Q: What does r2SCAN give for YAg8Zn4 (space group I4/mmm)?
A: The shear modulus μ is 28.2 GPa, the Young's modulus E is 77.3 GPa, the Poisson's ratio is 0.37, the ρ is 9.01 g cm⁻³, the bulk modulus −V(∂P/∂V) is 99.7 GPa and the Ranganathan–Ostoja-Starzewski anisotropy index is 0.65.

Task: estimate the r2SCAN result for CuSc₂N (space group Cmcm).
Answer: atomic volume 14.4 Å3/atom

Task: estimate the r²SCAN+rVV10 result for PbRb₆Cl₈ (space group R3̄).
Answer: electron DOS mass m_de 6.3 m_0, CB effective density of states at 300 K 3.9e+20 cm⁻³, energy offset of the second conduction band from the first 0.08 eV, hole effective mass 20 m_0, hole DOS mass m_dh 10 m_0 and effective valence band density of states (300 K) 8.3e+20 cm⁻³

Q: What does r2SCAN give for Mn₅V₃Zr₄ (space group Amm2)?
A: The partial DOS of Zr 4d states at E_F per eV and Zr atom is 0.53, the partial DOS of V 3d states at E_F per eV and V atom is 0.54 and the partial DOS of Mn 3d states at E_F per eV and Mn atom is 0.60.

Q: What does r2SCAN give for CrTaSi₂ (space group Pbam)?
A: The total magnetic moment per atom is 0.00 μB/atom.

Q: What does r²SCAN+rVV10 give for InPd₃Ba₂Sb₄ (space group P4̄m2)?
A: The imaginary part of the interband dielectric function at 3 eV is 11 and the imaginary part of the interband dielectric function at 5 eV is 7.4.

Q: What does r²SCAN+rVV10 give for CuAg₂SbSe₄ (space group I4̄2m)?
A: The electric field gradient V_zz at Ag is -5.12 ×10²¹ V/m², the quadrupole asymmetry parameter for silver is 0.00, the electric field gradient V_zz at Cu is 3.05 ×10²¹ V/m², the quadrupole asymmetry parameter for copper is 0.00, the magnitude of the Cu quadrupole coupling constant is 16.2 MHz and the position of the highest-frequency peak in the copper NQR spectrum is 8.12 MHz.

Task: estimate the r2SCAN result for MoSc₃C₃ (space group Cmcm).
Answer: shear modulus μ 78.2 GPa, Young's modulus E 196 GPa, Poisson's ratio 0.26, ρ 4.51 g cm⁻³, bulk modulus −V(∂P/∂V) 127 GPa and Ranganathan–Ostoja-Starzewski anisotropy index 0.70

Q: What does r²SCAN+rVV10 give for In₃Se₂S₂ (space group C2/m)?
A: The nearest-neighbour In–S distance is 2.57 Å and the nearest-neighbour In–Se distance is 2.64 Å.

Task: estimate the r2SCAN result for Zn₃Pd₃Si (space group R3̄m).
Answer: density of states at the Fermi level 0.32 per eV per atom

Task: estimate the r2SCAN result for Ru₆TaTi₅ (space group Immm).
Answer: atomic volume 14.6 Å3/atom

Q: What does r2SCAN give for SrCa4Pd5 (space group P4/mmm)?
A: The calculated E_gap is 0.00 eV.